Computed values

## WC-type molybdenum mononitride [P-6m2], (0001) face
r2SCAN results
surface energy per unit area: 1.59 J m⁻²

## La<sub>2</sub>ZnO<sub>4</sub> [Pnma], (210) face
r2SCAN results
surface energy per unit area: 0.67 J m⁻²

## CaGa<sub>2</sub>Te<sub>4</sub> [Cccm], (131) face
r2SCAN+rVV10 results
surface energy per unit area: 0.40 J m⁻²

## potassium nickel phosphate (KNiPO<sub>4</sub>) [Pna2<sub>1</sub>], (100) face
r2SCAN+U results
surface energy per unit area: 0.48 J m⁻²

## CuCdAlTe<sub>3</sub> [Cm], (51-2) face
r2SCAN results
surface energy per unit area: 0.35 J m⁻²

## CaAl2As2O7 [R32], (10-11) surface
r2SCAN results
surface energy per unit area: 0.81 J m⁻²

## CrPd2Cu [P4/mmm], (111) surface
r2SCAN results
surface energy per unit area: 1.53 J m⁻²

## zinc-blende manganese telluride, (111) face
r2SCAN results
remark: may be polar
surface energy per unit area: 0.50 J m⁻²

## LiSc<sub>4</sub>Se<sub>5</sub>S [C2/m], (20-1) face
r2SCAN results
surface energy per unit area: 0.52 J m⁻²

## tin disulfide (SnS<sub>2</sub>) [Fd-3m], (111) face
r2SCAN results
surface energy per unit area: 0.38 J m⁻²

## Ta<sub>2</sub>V<sub>3</sub>Ge [P6<sub>3</sub>/mmc], (10-12) face
r2SCAN results
surface energy per unit area: 2.79 J m⁻²

## HfRhSn [P-62c], (10-12) face
r2SCAN results
surface energy per unit area: 1.56 J m⁻²

## In<sub>5</sub>As<sub>3</sub>Se<sub>3</sub> [Cm], (110) face
r2SCAN+rVV10 results
remark: may be polar
surface energy per unit area: 0.70 J m⁻²

## Sc<sub>3</sub>AlN<sub>2</sub> [P6<sub>3</sub>/mmc], (10-11) face
PBEsol results
surface energy per unit area: 1.60 J m⁻²

## Fe<sub>5</sub>SiB<sub>2</sub> [I4/mcm], (001) face
r2SCAN results
surface energy per unit area: 2.30 J m⁻²

## Y<sub>3</sub>RuAl<sub>3</sub>Si<sub>2</sub> [P-62m], (11-20) face
r2SCAN results
surface energy per unit area: 1.45 J m⁻²

## Ti<sub>5</sub>Si<sub>4</sub> [P4<sub>1</sub>2<sub>1</sub>2], (100) face
r2SCAN results
surface energy per unit area: 2.17 J m⁻²

## scheelite-type lithium yttrium molybdate [I-4], (112) face
r2SCAN results
surface energy per unit area: 0.58 J m⁻²

## Sc<sub>3</sub>RuSi<sub>3</sub> [Pnma], (102) face
r2SCAN results
surface energy per unit area: 1.69 J m⁻²

## Ba<sub>2</sub>LuBiO<sub>6</sub> [R-3], (10-14) face
r2SCAN results
surface energy per unit area: 1.21 J m⁻²

## Sr<sub>2</sub>(CN<sub>2</sub>)F<sub>2</sub> [P-3m1], (01-12) face
r2SCAN results
surface energy per unit area: 0.55 J m⁻²

## MgRu<sub>4</sub>Si<sub>3</sub> [P4/mmm], (112) face
r2SCAN results
surface energy per unit area: 2.03 J m⁻²

## ZnSnF<sub>4</sub> [P-1], (1-10) face
r2SCAN results
surface energy per unit area: 0.31 J m⁻²

## Sr2MgUO6 [P21/c], (110) surface
r2SCAN results
surface energy per unit area: 1.14 J m⁻²